First-principles data

At the r2SCAN level, a (010)-oriented surface of monoclinic C1 Si5 Sn2 [Cm] (slab thickness = 9.6 Å) shows an average nearest-neighbor distance of 2.165 Å, a separation of the film's two opposite outermost atomic planes of 8.954 Å and a shortest nearest-neighbor distance of 1.768 Å.

According to r2SCAN, a (110)-oriented surface of monoclinic Ag2 Cu3 F8 [C2/m] (slab thickness = 15.3 Å) has an average nearest-neighbor distance of 1.955 Å, a separation of the film's two opposite outermost atomic planes of 13.38 Å and a shortest nearest-neighbor distance of 1.835 Å.